DFT results

Co(CO)3(NO) adsorbed on bare Rh(111), coverage 1.01 per nm², intact
functional: rev-vdW-DF2
remark: the same calculation in r2SCAN+rVV10 missed its lab check; at best metastable, as a reacted form is lower in r2SCAN+rVV10
adsorbate binding energy E<sub>b</sub> (more negative = stronger binding): -3.20 eV

B4 zinc(II) oxide, substitutional phosphorus on the oxygen site (P<sub>O</sub>), uncharged, 1 unpaired spin per defect, 1×10^20 defects per cm³, mean over directions
functional: HSE06 (partly with r2SCAN force constants) + T-matrix and Boltzmann transport
remark: the same calculation in r2SCAN missed its lab check; leaves out scattering by the defect's spin or reorientation; the change in the bonds probably reaches beyond the atoms calculated
drop in κ<sub>lat</sub> at T = 300 K: 46 %
increase in thermal resistivity at 300 K: 16 m K/kW

WSi<sub>2</sub> (tungsten silicide), (1 1 -1)-oriented surface, C11b structure, unreconstructed, vicinal to (110), third lowest-energy edge termination in PBEsol at midway chemical potentials, whose least coordinated atom is W with 5 neighbours, with 1 fewer Si atom per period than the crystal and its terraces would have
functional: LDA on rescaled PBEsol geometries
remark: not checked against measurements
work function φ: 4.18 eV

bare α-Al2O3(0001), I atom (bonded to Si, and to Al of the surface) of intact adsorbed SiH2I2, coverage 0.73 per nm²
functional: PBEsol ΔSCF on r2SCAN+rVV10 geometries
remark: its lab check passed, but had no case like this; at best metastable, as a reacted form is lower
I 3d5/2 BE (vs. E<sub>vac</sub> of the adsorbate-free surface, one-point calibration to experiment): 625.57 eV

gas-phase reaction Ge(NMe2)2 → Ge(NMe2) + NMe2
functional: a collision-limit estimate on r2SCAN-D4//PBE0-D3(BJ)
remark: not checked against measurements
upper bound on log10(k∞/s⁻¹) at 200 °C: -9.5
upper bound on log10(k∞/s⁻¹) at 300 °C: -4.4
upper bound on log10(k∞/s⁻¹) at 400 °C: -0.9

clean, distorted cubic TaN(100) surface, C atom (in CHO2; bonded to H and 2 O) of reacted HCOOH (split into CHO2 (on Ta) and H (on N)), adsorbed at an areal density of 0.65/nm²
functional: PBEsol ΔSCF on r2SCAN+rVV10 geometries
remark: its lab check passed, but had no case like this; the thin slab distorts; the surface is metastable, as it has a lower form; the slab is probably too thin, so it may be 0.4 eV off; other products may be lower
carbon 1s electron binding energy below the Fermi level after calibration against a single experimental peak: 287.44 eV

low-cristobalite SiO<sub>2</sub>(101) (single-silanol coverage: 4.9 nm⁻²), band of the O-C stretch of CH3 bonded to O (mixed with the skeletal bend at Si bonded to C and three O; 2 modes per cell) at the reacting site after the step O-H* + SiPh(OMe)3 → O-SiPh(OMe)2* + MeOH, supercell cross-section 1.6 nm²
functional: r2SCAN+rVV10
remark: not checked against measurements; the product may have lower forms
I<sub>IR</sub> per cell (E ⊥ surface): 84 km/mol

Pca2_1 ZrO<sub>2</sub> (101) slab in vacuum (4 cation layers), polar along c, 1×2 lateral cell, O²⁻ excess on the positive face and equal deficit on the negative face, each 1 per 74 Å²
functional: r2SCAN+rVV10
remark: not checked against measurements
parent-crystal ΔE vs. bulk monoclinic (P21/c): 34.8 meV per cation

GaAl7N8 (space group Cm), Ni on Al's site, an ordered alloy, on the 2a site with 4 N neighbours at a mean 1.90 Å
functional: DFT (r2SCAN)
d<sub>NN</sub>(Ni–N) at q = +2: 1.85 Å
displacement of Ni from the lattice site in charge state +2: 0.02 Å
d<sub>NN</sub>(Ni–N) at q = +1: 1.89 Å
displacement of Ni from the lattice site in charge state +1: 0.01 Å
d<sub>NN</sub>(Ni–N) at q = 0: 1.94 Å
displacement of Ni from the lattice site in charge state 0: 0.01 Å

the gas-phase dissociative electron attachment e⁻ + MoH2F → MoH2⁻ + F
functional: ωB97M-V//ωB97X-D3(BJ)
remark: not checked against measurements
thermochemical onset at 0 K: 4.22 eV

hydrogenated amorphous SiCN with 39 atomic percent hydrogen (simulated as Si<sub>36</sub>N<sub>22</sub>C<sub>28</sub>H<sub>54</sub>), reaction Si-C + HF → Si-F + H-C of one molecule with one Si-C bond, a single typical 1.89 Å bond between the attacked Si (bound to 3 N, 1 C) and the leaving C (bound to 2 H, 2 Si, angles to the bond 107°, 110°, 115°)
functional: transition-state theory on r2SCAN+rVV10
remark: not checked against measurements; the glass is a bond-switching model; no tunnelling or back reaction
decadic logarithm of the kinetic prefactor in s⁻¹ with the zero-point vibrational term at 25 °C: 14.1
log10 rate coefficient (s⁻¹, molecule already at the bond, 400 °C): -2.4
decadic logarithm of the rate in s⁻¹, normalised per bond, with the dissolved molecules in equilibrium with 1 bar of gas at 400 °C: -6.9
decadic logarithm of the kinetic prefactor in s⁻¹ with the zero-point vibrational term at 400 °C: 13.3
log10 rate coefficient (s⁻¹, molecule already at the bond, 900 °C): 4.1
decadic logarithm of the rate in s⁻¹, normalised per bond, with the dissolved molecules in equilibrium with 1 bar of gas at 900 °C: -1.4

wurtzite AlN with Gd on 33.3% of the cation sites, (0001) film at -1% biaxial strain, one quasi-random Al32Gd16N48 cell, uniform polarization reversal through the layered hexagonal structure
functional: DFT-PBEsol
remark: not checked against measurements
ferroelectric switching barrier: 394.2 meV per formula unit
energy of the switched state relative to the initial state, with the dopant sites unchanged: 3.1 meV per formula unit